Simulation summary

## oxygen vacancy occupied by one hydrogen atom in amorphous InGaZnO4 (quench rate 3 K/ps), one H–In bond (1.77 Å) and one H–Ga bond (1.94 Å), first O neighbour of H at 2.30 Å, defect in the 0 charge state
r²SCAN results
remark: a learned potential made the glass
q_Bader(H): -0.44 e